Compound & Space group & Theory & Result \\
\hline
Ti$_3$VN$_4$ & P6$_3$/mmc, No. 194 & DFT-r2SCAN & theoretical density 5.59 g/cc; decomposition energy ΔE$_d$ (compound minus competing phases) 69 meV per atom; E$_{coh}$ 6.46 eV atom⁻¹; density of states at the Fermi level 0.47 per eV per atom \\
Os$_2$TiGe & Fm$\bar{3}$m, No. 225 & r2SCAN+rVV10 & theoretical density 14.89 g/cc; decomposition energy ΔE$_d$ (compound minus competing phases) 0 meV per atom; E$_{coh}$ 6.98 eV atom⁻¹; density of states at the Fermi level 0.02 per eV per atom \\
cubic Mn$_2$RuGa & - & DFT-r2SCAN & theoretical density 8.37 g/cc; decomposition energy ΔE$_d$ (compound minus competing phases) -36 meV per atom; density of states at the Fermi level 0.34 per eV per atom \\
Y2CuHfO6 & P21/c & DFT-r2SCAN & theoretical density 7.03 g/cc; decomposition energy ΔE$_d$ (compound minus competing phases) 28 meV per atom; E$_{coh}$ 6.78 eV atom⁻¹ \\